{"compound": "WMoN2", "space_group": "Pmm2", "system": "S substituting for N (next to 4 Mo and 2 W), 12.5% S", "method": "AM05", "density of states within about 0.4 eV of the Fermi energy [states/eV per atom]": 0.549}
{"compound": "Sn4SSeTe2", "space_group": "P-1, No. 2", "method": "DFT (PBEsol)", "volume [A^3/atom]": 28}
{"compound": "CaHfSi2", "space_group": "Amm2", "system": "(010) surface, 4.0 Å film", "method": "DFT (LDA)", "γ_surf [J m-2]": 1.7}
{"compound": "CV2", "space_group": "P-3m1", "system": "neutral V vacancy, 27-atom cell, V-rich", "method": "rev-vdW-DF2", "remark": "doubtful: it includes the strain energy of another functional's geometry", "formation enthalpy [eV]": 4.5}